Computed values

Task: estimate the DFT-HSE06 result for a neutral C vacancy (site 3 of 5) in Ta3TiVC5 (R3m) (40-atom cell, from the pure elements) (remark: doubtful: it includes the strain energy of another functional's geometry).
Answer: E_form 0.81 eV